Within DFT-r2SCAN, an In atom (neighbours O at 2.09, 2.13, 2.20 and 2.36 Å; H at 2.02 Å; nearest metal Ga at 3.01 Å; 1.76 Å from the defect) with the most spin in its sphere at an O vacancy holding one H (charge 0; as H on metal; the missing O was bonded to 3 In; nearest metals In at 1.8 Å, In at 2.0 Å, In at 2.2 Å, Zn at 3.1 Å and Zn at 3.3 Å) in a-InGaZnO<sub>4</sub> at a low density of 4.75 g/cm³ (remark: a learned potential made the glass; it may ionize in a larger cell; this form is never the stable one in HSE06) is found to have a s-like net spin within the atom's PAW radius of 0.084 electrons, a p contribution to the atom's net spin in its projector augmented-wave (PAW) sphere of 0.056 electrons and a l = 2 spin population in the atom's PAW augmentation sphere of 0.007 electrons.
A Ga atom (neighbours O at 1.80, 1.84, 1.87 and 1.91 Å; nearest metal Zn at 3.09 Å; 4.81 Å from the defect) at an O vacancy holding one H (charge 0; as H on metal; the missing O was bonded to 3 Ga; nearest metals Ga at 1.6 Å, Ga at 2.0 Å, Ga at 2.1 Å, Zn at 3.2 Å and Zn at 3.3 Å) in amorphous gallium zinc oxide with an atomic Ga:Zn ratio of 1:1 was studied in DFT-r2SCAN (remark: a learned potential made the glass; it may ionize in a larger cell; this form is never the stable one in HSE06), where its s-like net spin within the atom's PAW radius equals 0.002 electrons, its p contribution to the atom's net spin in its projector augmented-wave (PAW) sphere equals 0.002 electrons and its l = 2 spin population in the atom's PAW augmentation sphere equals 0.001 electrons.
A Zn atom (neighbours O at 1.92, 1.98 and 2.03 Å; nearest metal Ga at 2.62 Å; 2.28 Å from the defect) at an O vacancy holding one H (charge 0; as H on metal; the missing O was bonded to 1 In, 1 Ga and 1 Zn; nearest metals Zn at 2.3 Å, Ga at 2.4 Å, In at 2.6 Å, Ga at 2.9 Å and Zn at 3.1 Å) in amorphous 1:4:1 indium-gallium-zinc oxide was studied in HSE06 on r2SCAN geometries (remark: a learned potential made the glass; this form is never the stable one in HSE06), where its s-like net spin within the atom's PAW radius equals 0.048 electrons, its p contribution to the atom's net spin in its projector augmented-wave (PAW) sphere equals 0.049 electrons and its l = 2 spin population in the atom's PAW augmentation sphere equals 0.011 electrons.